First-principles data

| crystal | symmetry | method | density of states within about 0.2 eV of the Fermi level [states/eV per atom] | mean Fermi velocity [10⁵ m/s] | spin polarisation near the Fermi level [%] | largest spin moment on one atom [μB] |
|---|---|---|---|---|---|---|
| CoNiAl | #107 | DFT (PBEsol) | 1.458 | 1.757 | -63.44 | 0.979 |